At the DFT (r2SCAN) level, tetragonal Ba₃Hf₂O₅S₂ [I4/mmm, No. 139] shows a formation energy of -3.23 eV/atom. At the DFT (r2SCAN) level, Ir3InGa2 [P4/mmm] shows a unscreened plasma energy of free electrons of 5.77 eV, a least unscreened plasma energy over polarisations of 5.54 eV, a lowest plasmon of 19.84 eV, a sunlight absorbed by an opaque piece of 44 %, a daylight through a 10 nm film of 31 % and a width of hyperbolic range of 0.00 eV.